DFT results

c-silicon, gold–hydrogen complex (Au_Si–H_i), total spin moment of 1 μB in the -1 charge state and 0 μB in the -2 charge state by DD-r2SCAN (remark: from an extrapolated curve; such barriers missed their lab check, and real ones can be far lower) → classical h⁺ capture barrier (CCD curve crossing, q_initial = -2) 2.32 eV